{"compound": "Mg2CdCl6", "space_group": "#12", "method": "HSE06+D3", "mass density [g/cm^3]": 2.894, "mean distance to the closest neighbouring atom [angstrom]": 2.515, "a-axis lattice constant [angstrom]": 16.03, "lattice constant b [angstrom]": 3.702, "cell length c [angstrom]": 7.401, "conventional unit cell angle β [degrees]": 102.4}
{"compound": "Rh2RuAl4", "space_group": "R3m", "method": "DFT (r2SCAN)", "calculated band gap [eV]": 0.00}
{"compound": "Fe2Li6CuAg", "space_group": "#8", "method": "DFT-PBEsol", "electronic DOS in a window of about ±0.2 eV centered on the Fermi energy [states/eV per atom]": 0.492, "spin polarisation of the electronic states near the Fermi level [%]": -6.10, "maximum site-projected spin moment [μB]": 2.313}
{"compound": "Pb4ZnS5", "space_group": "I4", "method": "DFT-PBEsol", "remark": "doubtful", "static relative permittivity": 69.8}
{"compound": "Sc2VAsO8", "space_group": "I-4", "method": "DFT (LDA)", "electron effective mass [m0]": 3.05}
{"compound": "YLuH2O2S2", "space_group": "#6", "system": "under biaxial strain of +2.4% in the (001) plane", "method": "DFT (r2SCAN)", "hole effective mass (harmonic mean over directions) [m0]": 1.125, "median of the energy distribution of optical transitions [eV]": 7.159, "energy difference ΔE with respect to the unstrained lattice [meV per atom]": 7.335, "average in-plane stress (tensile positive) [GPa]": 3.360}
{"compound": "Fe3GaAl2", "space_group": "#123", "method": "PBEsol+SOC", "remark": "doubtful", "magnetization M [μB/atom]": 0.34}
{"compound": "FePt4PdAs", "space_group": "#123", "system": "lattice fixed to that of FePt4PdP", "method": "DFT-PBEsol", "remark": "doubtful", "magnetocrystalline anisotropy energy (positive for an easy axis) [meV per atom]": -0.418}